DFT results

formula & space group & method & remark & result \\
\hline
NaCu2PSe4 & I-42m & PET-MAD-S 1.6+D3(BJ) (machine-learned potential) & - & lowest zone-center optical phonon frequency (negative if imaginary) 40.71 cm^-1 \\
MoAu6Al & P4/mmm & HSE & not the ground state & cell volume per atom 17 Å³ per atom \\